Q: What does a mean-field microkinetic model on rev-vdW-DF2 (worse than guessing on published processes) give for thermally activated (plasma-free) ALD of MoSi2 on tetragonal MoSi2(112) with Si termination, half-cycles in the order Mo(C6H6)2, Si2H6 (doses: 10 Pa for 2 s then 100 Pa for 10 s, with 5 s purges) (remark: this model missed its lab check; the model has no sink for the precursor's carbon, so any that stays limits growth; saturation is unsure, as dense layers rebuild the surface; self-limited growth)?
A: The net GPC (Mo, 400 °C) is 2.9 atoms/nm² and the net GPC (Si, 400 °C) is 5.7 atoms/nm².

Q: What does a mean-field microkinetic model on RPBE//rev-vdW-DF2 (worse than guessing on published processes) give for thermal ALD of Mo on Mo(110) from MoI4, then Si2H6 (doses: 10 Pa for 2 s then 100 Pa for 10 s, with 5 s purges) (remark: this model missed its lab check; self-limited growth)?
A: The net GPC (Mo, 200 °C) is 10 atoms/nm².

Task: estimate the a mean-field microkinetic model on r²SCAN+rVV10//rev-vdW-DF2 (worse than guessing on published processes) result for thermal ALD of Mo3Si on Si-terminated Mo3Si(110) using Mo(PF3)6 and then SiH2Cl2 (doses: 10 Pa for 2 s then 100 Pa for 10 s, with 5 s purges) (remark: this model missed its lab check; no growth of Mo3Si; that may be false, as this functional puts deposition too far uphill).
Answer: net GPC (Mo, 100 °C) 0.00 atoms/nm², net GPC (Si, 100 °C) 0.00 atoms/nm², net GPC (Mo, 200 °C) 0.00 atoms/nm², net GPC (Si, 200 °C) 0.00 atoms/nm², net GPC (Mo, 300 °C) 0.00 atoms/nm² and net GPC (Si, 300 °C) 0.00 atoms/nm²